Task: estimate the LDA+U result for Ga4NbVP2O16 (I-4, tetragonal) (remark: doubtful: it includes the strain energy of another functional's geometry).
Answer: energy of mixing ΔE_mix (reference states: Ga2VPO8 and Ga2NbPO8, both in space group P-4) 0.747 meV atom⁻¹